Formula  Space group  Theory  Isotropic aggregate VS [km s⁻¹]  Debye temperature ΘD from the average sound velocity [K]
GaAl2B2As5  Imm2  PBEsol  3.472  431.6
Gd3NiAg2  P4/mmm  r2SCAN  1.600  189.3
CsRbK4Te2H2  I4/mmm  LDA  1.902  201.9
ZrTi3S8  P1  PET-OMAD-S (machine-learned potential)  3.080  391.8